Simulation summary

MgZn2Te3 (No. 156), (11-20) surface, 6.7 Å slab / r2SCAN+rVV10 / surface energy: 0.45 J/m²
aluminum nitride (No. 216), (110) surface, 10.8 Å slab / PBE (remark: doubtful: it includes the strain energy of another functional's geometry) / surface energy: 2.31 J/m²
rutile-type zinc fluoride, (110) surface, 13.6 Å slab / PET-OMAD-S (machine-learned potential) / surface energy: 0.47 J/m²
Al2NP (P3m1), (11-20) surface, 10.5 Å film / PBE / surface energy: 0.17 J/m²
ordered Sc0.5Ga0.5N (No. 166), (10-10) surface, 5.4 Å slab / PET-OMAD-S+D3(BJ) (machine-learned potential) / surface energy: 2.31 J/m²
sodium bismuth sulfide (No. 43), (100) surface, 4.1 Å slab / PBE / surface energy: 0.22 J/m²
chalcopyrite-type zinc germanium phosphide, (110) surface, 7.8 Å slab / PBE / surface energy: 0.73 J/m²
TaNb2C3 (No. 139), (001) surface, 20.2 Å slab / PBE / surface energy: 1.45 J/m²
HfTiC (Cmmm), (010) surface, 15.3 Å film / PBEsol / surface energy: 2.69 J/m²
Te8S (C2), (100) surface, 7.4 Å film / PBEsol / surface energy: 0.20 J/m²
Ti2CN (No. 166), (10-10) surface, 4.4 Å slab / PET-OMAD-S (machine-learned potential) / surface energy: 4.05 J/m²
TaVN2 (No. 44), (100) surface, 7.2 Å slab / PBE / surface energy: 3.05 J/m²
germanium antimonide (No. 225), (001) surface, 11.4 Å slab / PBE (remark: doubtful: it includes the strain energy of another functional's geometry) / surface energy: 0.15 J/m²
copper, (001) surface, 10.7 Å slab / r2SCAN (remark: doubtful: it includes the strain energy of another functional's geometry) / surface energy: 1.70 J/m² [experimental value: Cu (fcc, Fm-3m): mean surface energy = 1.75 J/m²]
ordered Mg0.4Cd0.6Se0.2Te0.8 (No. 8), (010) surface, 6.9 Å slab / SevenNet-l3i5 (machine-learned potential) / surface energy: 0.26 J/m²
β1-NiZn (No. 123), (110) surface, 5.7 Å slab / PBEsol / surface energy: 1.89 J/m²
rock-salt InN (Fm-3m), (001) surface, 14.0 Å film / PET-OMat-S (machine-learned potential) / surface energy: 0.67 J/m²
SrCo2As2 (No. 139), (101) surface, 3.8 Å slab / PBE / surface energy: 0.89 J/m²
PbSnO2 (Imma), (110) surface, 3.9 Å film / PET-MAD-S 1.6 (machine-learned potential) / surface energy: 0.46 J/m²
CoNiSi4 (P4/mmm), (101) surface, 12.4 Å film / MACE-MPA-0 (machine-learned potential) / surface energy: 1.34 J/m²
CoIr2 (No. 164), (0001) surface, 19.1 Å slab / WC (remark: doubtful: it includes the strain energy of another functional's geometry) / surface energy: 2.19 J/m²
ordered Hf0.5Ti0.5Si2 (No. 12), (001) surface, 6.4 Å slab / r2SCAN (remark: doubtful: it includes the strain energy of another functional's geometry) / surface energy: 1.60 J/m²
zinc-blende cadmium selenide (No. 216), (110) surface, 6.6 Å slab / PET-MAD-S 1.6 (machine-learned potential) / surface energy: 0.40 J/m²
wurtzite zinc selenide (No. 186), (10-10) surface, 10.3 Å slab / PBEsol / surface energy: 0.36 J/m² [experimental value: ZnSe (F-43m): surface energy = 0.6 J/m² ((110) face, fracture energy, fracture experiments)]
monoclinic hafnia (No. 14), (010) surface, 5.2 Å slab / CHGNet 0.3.0 (machine-learned potential) / surface energy: 1.85 J/m²
ordered Rb0.5K0.5Cl (No. 123), (110) surface, 12.5 Å slab / PW91 (remark: doubtful: it includes the strain energy of another functional's geometry) / surface energy: 0.07 J/m²
ordered GaP0.5Sb0.5 (No. 156), (11-20) surface, 8.1 Å slab / LDA (remark: doubtful: it includes the strain energy of another functional's geometry) / surface energy: 0.56 J/m²
beta-ZrSi (Cmcm), (010) surface, 14.8 Å film / LDA (remark: doubtful: it includes the strain energy of another functional's geometry) / surface energy: 2.39 J/m²
L11 NiCu (No. 166), (11-20) surface, 7.5 Å slab / SevenNet-0 (machine-learned potential) / surface energy: 1.73 J/m²
TiVC2 (No. 166), (10-10) surface, 5.2 Å slab / PW91 (remark: doubtful: it includes the strain energy of another functional's geometry) / surface energy: 3.61 J/m²
ordered RuP0.5As0.5 (No. 26), (010) surface, 12.9 Å slab / PET-OMat-S (machine-learned potential) / surface energy: 1.85 J/m²
ordered W0.5Mo0.5Si2 (No. 123), (110) surface, 9.0 Å slab / optB88-vdW (remark: doubtful: it includes the strain energy of another functional's geometry) / surface energy: 2.31 J/m²